Simulation summary

Calculations on CrB-type VB (uniaxially strained by -2.4% along [010]) with WC yield a lowest q = 0 optical phonon frequency ν_opt (minus sign if imaginary) of 285.1 1/cm.
With SOGGA, we obtain for Sn3As2SeS5 (P1) a lowest q = 0 optical phonon frequency ν_opt (minus sign if imaginary) of 33.78 1/cm.
Calculations on YZn2AlSi (Imm2) with DFT (LDA) yield an E_f of -0.5 eV atom⁻¹.
With DFT-PBEsol, we obtain for Ag3TaSSe3 (R3m) a lowest q = 0 optical phonon frequency ν_opt (minus sign if imaginary) of 43.28 1/cm, a mean electronic dielectric constant ε_∞ of 5.575, a long-wavelength refractive index n_∞ averaged over polarisation directions of 2.361 and a birefringence (n_e − n_o) of 0.027.